First-principles data

## Ti6SiC4 [Cmcm]
DFT-r2SCAN results
net magnetic moment: 0.00 μB/atom

## SrBi6V4O20 [P-1]
DFT-HSE06 results
volume: 15.3 Å³/atom

## chalcopyrite MgSiP2
diffusion Monte Carlo on cohesion (with LDA's fixed nodes) results
cohesive energy by diffusion Monte Carlo: 3.76 eV per atom

## Hf2Co3Ni4 [C2/m]
DFT-r2SCAN results
lead of parallel spins with both orders on one structure: -9.8 meV per magnetic atom
change of the lead of parallel spins for each 1% more volume: 0.53 meV per magnetic atom
size of the moments with parallel spins over that in the opposed order: 1.05
excess volume of parallel spins over the opposed order: 0.11 %

## Au3HfTe4 [P-43m]
r²SCAN+rVV10 results
shear modulus: 16 GPa
Young's modulus: 42 GPa

## SrAg10Al2 [Immm]
DFT-r2SCAN results
net magnetic moment: 0.00 μB/atom

## (102)-oriented orthorhombic Sr2Ge surface [Pnma]
DFT-r2SCAN results
surface energy: 0.68 J/m2

## chalcopyrite BeGeAs2
r²SCAN+rVV10 results
net magnetic moment: 0.00 μB/atom